Computed values

Compound & Space group & Functional & Electronic DOS in a window of about ±0.4 eV centered on the Fermi energy [states/eV per atom] \\
\hline
B4 Ga1 P5 & R3m, #160 & MVS & 0.060 \\
VMoGe4 & Cmmm & MS2 & 0.385 \\